Calculated properties

hexagonal SiC (carborundum) [No. 194]; GFN1-xTB (tight binding); energy difference ΔE with respect to the P3m1 phase 411.7 meV/atom
wurtzite SiGe; LDA (remark: doubtful: it includes the strain energy of another functional's geometry); energy difference ΔE with respect to the P3m1 phase 1.07 meV/atom
hexagonal SnGe [No. 194]; PET-OMat-S (machine-learned potential); energy difference ΔE with respect to the P3m1 phase 109.1 meV/atom
CuPt-ordered In₂PAs; PBEsol+D3(BJ); energy difference ΔE with respect to the P3m1 phase -1.59 meV/atom
CdZnSe2 [R3m]; PET-OMAD-S (machine-learned potential); energy difference ΔE with respect to the P3m1 phase -1.71 meV/atom
rhombohedral Zn₂SSe [No. 160]; PBEsol; energy difference ΔE with respect to the P3m1 phase -0.91 meV/atom
InAlN2 [Pna21]; r2SCAN; energy difference ΔE with respect to the P3m1 phase -119.7 meV/atom
rocksalt zinc(II) sulfide; r2SCAN; energy difference ΔE with respect to the P3m1 phase 313.8 meV/atom
L1₁-ordered PtCu; PBE (remark: doubtful: it includes the strain energy of another functional's geometry); energy difference ΔE with respect to the P3m1 phase -57.59 meV/atom
InGaSe2 [I4cm]; LDA (remark: doubtful: it includes the strain energy of another functional's geometry); energy difference ΔE with respect to the P3m1 phase 3.71 meV/atom
cubic BiScO₃ (bismuth scandium oxide) [No. 221]; r2SCAN; energy difference ΔE with respect to the P3m1 phase 162.6 meV/atom
4H-germanium carbide [No. 186], P63mc configuration 2 prior to optimization; r2SCAN+SOC; energy difference ΔE with respect to the P3m1 phase -0.40 meV/atom